First-principles data

At the DFT-r2SCAN level, L10 ZnNi (remark: not checked against measurements) shows a ballistic conductance per unit area across the (001) plane of 1.05 ×10¹⁵ S/m², a ballistic conductance per unit area across the (100) plane of 0.683 ×10¹⁵ S/m², a ballistic conductance per unit area across the (110) plane of 0.593 ×10¹⁵ S/m², a ballistic conductance per unit area across the (101) plane of 0.782 ×10¹⁵ S/m², a ballistic conductance per unit area across the (111) plane of 0.732 ×10¹⁵ S/m² and a ⟨G/A⟩ in the ballistic limit, averaged over all plane normals of 0.765 ×10¹⁵ S/m².

At the DFT-HSE06 level, BaPt4Ge12 (Im-3) (r2SCAN structure) shows a ballistic conductance per unit area across the (001) plane of 0.375 ×10¹⁵ S/m², a ballistic conductance per unit area across the (110) plane of 0.378 ×10¹⁵ S/m² and a ballistic conductance per unit area across the (111) plane of 0.380 ×10¹⁵ S/m².

According to DFT-PBEsol, ZrSn2 (Fddd) (r2SCAN structure, axes a < b < c) has a ballistic conductance per unit area across the (111) plane of 0.435 ×10¹⁵ S/m².

According to DFT-HSE06, Sr₃Li₄Sb₄ (Immm, orthorhombic) (r2SCAN-relaxed structure, a < b < c) (remark: without dispersion, so weakly bound layers or chains may lie too far apart; its Fermi surface is small, so slight doping could change this greatly) has a ballistic conductance per unit area across the (111) plane of 0.0221 ×10¹⁵ S/m².

At the TASK level, GaPdLi₂ (F4̄3m, cubic) (remark: not checked against measurements) shows a ballistic conductance per unit area across the (001) plane of 0.930 ×10¹⁵ S/m², a ballistic conductance per unit area across the (110) plane of 0.881 ×10¹⁵ S/m², a ballistic conductance per unit area across the (111) plane of 0.899 ×10¹⁵ S/m² and a ⟨G/A⟩ in the ballistic limit, averaged over all plane normals of 0.902 ×10¹⁵ S/m².

According to DFT-PBEsol, MgCu2 (Fd-3m) (r2SCAN structure) has a ballistic conductance per unit area across the (001) plane of 0.903 ×10¹⁵ S/m², a ballistic conductance per unit area across the (110) plane of 0.941 ×10¹⁵ S/m² and a ballistic conductance per unit area across the (111) plane of 0.887 ×10¹⁵ S/m².

According to TASK, Ag₂LiGe (Fm3̄m, cubic) (remark: not checked against measurements) has a ballistic conductance per unit area across the (001) plane of 0.648 ×10¹⁵ S/m², a ballistic conductance per unit area across the (110) plane of 0.639 ×10¹⁵ S/m², a ballistic conductance per unit area across the (111) plane of 0.647 ×10¹⁵ S/m² and a ⟨G/A⟩ in the ballistic limit, averaged over all plane normals of 0.643 ×10¹⁵ S/m².

According to DFT-PBEsol, Pb₃Sr₂ (P4/mbm, tetragonal) (DFT-r2SCAN optimised crystal structure) has a ballistic conductance per unit area across the (001) plane of 0.276 ×10¹⁵ S/m², a ballistic conductance per unit area across the (100) plane of 0.339 ×10¹⁵ S/m², a ballistic conductance per unit area across the (110) plane of 0.321 ×10¹⁵ S/m², a ballistic conductance per unit area across the (101) plane of 0.347 ×10¹⁵ S/m² and a ballistic conductance per unit area across the (111) plane of 0.355 ×10¹⁵ S/m².